Calculated properties

Crystal	Space group	System	Method	Remark	E_f [eV]
In3Al3P2As4	P3m1	neutral P-on-As antisite (site 4 of 4), 48-atom cell, from the pure elements	r2SCAN	-	-0.14
AuSr2Zn3	Fmmm	v_Sr⁰ (next to 4 Au and 8 Zn), vs. pure elements, 36 atoms/cell	r2SCAN+SOC	doubtful: it includes the strain energy of another functional's geometry	2.97